Computed values

Within DFT-r2SCAN, Ca₃Mg₂Al [P4/mmm] is found to have a real dielectric function ε1(633 nm) of -6.7 and an imaginary part of the dielectric function at 633 nm of 12.
RbSrDyCl₆ [P3̄1c] was studied in r2SCAN+rVV10, where its hole eff. mass (ab plane) equals 22 m_e and its effective mass of holes in the c direction equals 4.0 m_e.
Within DFT-r2SCAN, Cs2(PF6)I [R-3m] is found to have a hull distance of 4 meV per atom, a cohesive energy of the solid of 3.91 eV atom⁻¹, a mass density of 3.51 g/cm3 and an E_form (SOC) of -2.781 eV atom⁻¹.
Within DFT-r2SCAN, Pd3AuSb [C2/c] is found to have a ⟨ε2^inter⟩ (800–2500 nm) of 35.
Dy₂PdGe₆ [Cmce] was studied in DFT-r2SCAN, where its occupation n_4p per Ge atom equals 2.7 and its centroid of the occupied Ge 4p PDOS (EF = 0) equals -3.46 eV.
Within r2SCAN+U, AgCr₂O₆ [P1̄] is found to have a spontaneous magnetization of 0.087 T.
Within DFT-r2SCAN, EuCuSF [P4/nmm] is found to have an EFG Vzz (Eu) of -0.161 ×10²¹ V/m², a (Vxx − Vyy)/Vzz at the Eu site of 0.00, an absolute value of the nuclear quadrupole coupling constant of europium of 3.50 MHz, a highest zero-field quadrupole resonance frequency of the Eu nuclei of 1.05 MHz, an EFG Vzz (Cu) of 0.191 ×10²¹ V/m² and a (Vxx − Vyy)/Vzz at the Cu site of 0.00.
Cs₄AmO₅ [I4] was studied in DFT-r2SCAN, where its mean Bader charge on cesium atoms equals 0.83 e, its mean Bader charge on americium atoms equals 2.42 e and its mean Bader charge on oxygen atoms equals -1.14 e.